Computed values

Q: What does DFT (r2SCAN) give for W3Mn in Pm-3n, No. 223?
A: The electronic DOS at the Fermi energy is 0.69 per eV per atom.

Task: estimate the r2SCAN+rVV10 result for Ba2CaPd4Sb3 in P-4m2, No. 115.
Answer: electronic DOS at the Fermi energy 0.48 per eV per atom

Task: estimate the DFT (r2SCAN) result for LaMg3Cu in P21/m, No. 11.
Answer: electronic DOS at the Fermi energy 0.52 per eV per atom

Task: estimate the r2SCAN+U+rVV10 result for TlAgMn2Br8 in P-3, No. 147.
Answer: electronic DOS at the Fermi energy 0.17 per eV per atom